Computed values

Q: What does r2SCAN-L give for TaW4MoP6 (P3m1)?
A: The density of states N(E) averaged over approximately EF ± 0.4 eV is 0.762 states/eV per atom.

Q: What does PBEsol give for Fe4CoPd3B4 (Amm2) (on the lattice of Fe4CoNi3B4)?
A: The density of states N(E) averaged over approximately EF ± 0.4 eV is 0.699 states/eV per atom, the spin polarisation near the Fermi level is -21.05 % and the maximum atom-resolved spin moment is 1.712 Bohr magnetons.

Q: What does HISS give for Ru4Fe2NiAl7 (C2/m)?
A: The density of states N(E) averaged over approximately EF ± 0.4 eV is 0.168 states/eV per atom, the spin polarisation near the Fermi level is -12.20 % and the maximum atom-resolved spin moment is 2.702 Bohr magnetons.

Q: What does LDA give for ZrVN2 (P3m1) (+2% biaxial strain in the (0001) plane, other dimensions held)?
A: The density of states N(E) averaged over approximately EF ± 0.4 eV is 0.639 states/eV per atom.

Q: What does r2SCAN give for Pb5Si10C (P3m1)?
A: The density of states N(E) averaged over approximately EF ± 0.4 eV is 0.222 states/eV per atom.

Q: What does PBEsol give for Zr3Ta4C7 (R3m) (-1.5% biaxial strain in the (0001) plane)?
A: The density of states N(E) averaged over approximately EF ± 0.4 eV is 0.272 states/eV per atom, the energy relative to the unstrained structure is 9.991 meV/atom and the average in-plane normal stress (+ tensile, − compressive) is -9.325 GPa.

Task: estimate the PBEsol+SOC result for MnFe8Ni3 (Pmmm).
Answer: density of states N(E) averaged over approximately EF ± 0.4 eV 1.053 states/eV per atom, maximum atom-resolved spin moment 3.105 Bohr magnetons and maximum absolute site-resolved orbital moment m_orb 0.068 Bohr magnetons

Q: What does WC give for Ni8AuInSn2 (P3m1)?
A: The density of states N(E) averaged over approximately EF ± 0.4 eV is 0.919 states/eV per atom.

Q: What does LDA give for FeAg2 (Pnma) (on the lattice of FePd2)?
A: The density of states N(E) averaged over approximately EF ± 0.4 eV is 0.672 states/eV per atom, the spin polarisation near the Fermi level is -52.78 % and the maximum atom-resolved spin moment is 2.601 Bohr magnetons.

Task: estimate the optB88-vdW result for Zr2MnCu (Immm).
Answer: density of states N(E) averaged over approximately EF ± 0.4 eV 0.890 states/eV per atom

Task: estimate the r2SCAN result for Zr4VCrN6 (C2/m).
Answer: density of states N(E) averaged over approximately EF ± 0.4 eV 0.314 states/eV per atom, spin polarisation near the Fermi level -9.77 % and maximum atom-resolved spin moment 1.816 Bohr magnetons

Task: estimate the PBEsol result for Pt2Ni9Ge (P4/mmm).
Answer: density of states N(E) averaged over approximately EF ± 0.4 eV 1.387 states/eV per atom, spin polarisation near the Fermi level -31.52 % and maximum atom-resolved spin moment 0.655 Bohr magnetons